Computed values

[GGA-PBEsol] Sn2ZnMgO6 (Pm), +0.5% [010] uniaxial strain: effective mass of electrons = 0.15 m_0